Calculated properties

[GGA-PBEsol] Y2Ge2O7 (No. 12): mean bond length at the Ge site for 4-fold coordination = 1.757 angstrom
[GGA-PBEsol] InGe2NbO8 (No. 119) (remark: doubtful): mean bond length at the Ge site for 4-fold coordination = 1.754 angstrom
[r²SCAN] Si6Ge2CSn3 (Cm): mean bond length at the Ge site for 4-fold coordination = 2.418 angstrom, mean bond length at the C site for 4-fold coordination = 2.214 angstrom
[GGA-PBE] Si8Ge7C (No. 6): mean bond length at the Ge site for 4-fold coordination = 2.413 angstrom, mean bond length at the C site for 4-fold coordination = 2.122 angstrom
[r²SCAN] SnSi5GeC5 (No. 6): mean bond length at the Ge site for 4-fold coordination = 2.242 angstrom, mean bond length at the C site for 4-fold coordination = 1.988 angstrom
[GGA-PBEsol] LuScSiGeO7 (No. 1): mean bond length at the Ge site for 4-fold coordination = 1.751 angstrom
[r²SCAN] CdSnGe2O7 (No. 5): mean bond length at the Ge site for 4-fold coordination = 1.754 angstrom
[GGA-PBE] ZrGeSi4N8 (No. 6): mean bond length at the Ge site for 4-fold coordination = 1.888 angstrom, mean bond length at the Zr site for 4-fold coordination = 2.015 angstrom
[r²SCAN] PbGe2Si3C3Sn3 (No. 8): mean bond length at the Ge site for 4-fold coordination = 2.580 angstrom, mean bond length at the Pb site for 4-fold coordination = 2.748 angstrom
[r²SCAN] SnGe3O8 (C2): mean bond length at the Ge site for 4-fold coordination = 1.748 angstrom
[GGA-PBEsol] Li4SiGeO6 (No. 8): mean bond length at the Ge site for 4-fold coordination = 1.773 angstrom, mean bond length at the Si site for 4-fold coordination = 1.652 angstrom
[GGA-PBE] Si3GeC2 (No. 6): mean bond length at the Ge site for 4-fold coordination = 2.113 angstrom, mean bond length at the C site for 4-fold coordination = 2.001 angstrom